r²SCANh run on GaAl4Cr2V5O18 (P-1, #2) (remark: the magnetic order is undecided) finished: magnetic energy difference ΔE = E_other − EFM (lowest-energy other order) = -35 meV per magnetic atom
r²SCAN+U run on Sr2LaCuNi2Te2O12 (P21, #4) finished: magnetic energy difference ΔE = E_other − EFM (lowest-energy other order) = -15.8 meV per magnetic atom
r²SCAN run on ZrFe2Si2 (I4/mmm, #139) finished: magnetic energy difference ΔE = E_other − EFM (lowest-energy other order) = -14 meV per magnetic atom
r²SCAN run on niobium(IV) oxide (P21/c, #14) finished: magnetic energy difference ΔE = E_other − EFM (lowest-energy other order) = -34 meV per magnetic atom
r²SCAN+U+rVV10 run on NaCrF6 (P-1, #2) (remark: the magnetic order is undecided) finished: magnetic energy difference ΔE = E_other − EFM (lowest-energy other order) = 0.0 meV per magnetic atom
r²SCAN run on FeWN2 (P63/mmc) finished: magnetic energy difference ΔE = E_other − EFM (lowest-energy other order) = 18 meV per magnetic atom
r²SCAN+U run on CaFeMoSb2(PO4)6 (R3) (remark: the magnetic order is undecided) finished: magnetic energy difference ΔE = E_other − EFM (lowest-energy other order) = -2 meV per magnetic atom
r²SCAN run on NaLiGd2Mg2Si2O8F4 (I41/acd, #142) (remark: the magnetic order is undecided) finished: magnetic energy difference ΔE = E_other − EFM (lowest-energy other order) = 0.0 meV per magnetic atom